Simulation summary

With WC, we obtain for a (100) film of NbPt3 (about 9 Å thick) an electronic DOS in a window of about ±0.2 eV centered on the Fermi energy of 0.644 states/eV per atom.

With LDA (VWN), we obtain for Mo2Zn (space group P-3m1, no. 164) an electronic DOS in a window of about ±0.2 eV centered on the Fermi energy of 0.397 states/eV per atom and a mean Fermi velocity ⟨vF⟩ of 5.695 10⁵ m/s.